First-principles data

Q: What does optPBE-vdW give for OPt4S2SeTe4 in Cm, No. 8?
A: The formation enthalpy is -0.33 eV per atom.